DFT results

Q: What does HSE06@PBE give for rhombohedral NaBiSe$_2$ (R$\bar{3}$m) (at the lattice parameters of AgBiSe$_2$)?
A: The calculated smallest direct gap is 1.537 eV.

Task: estimate the GGA-PBE result for rhombohedral RuNiSi$_4$ (R$\bar{3}$m).
Answer: density of states within about 0.4 eV of the Fermi level 0.332 states/eV per atom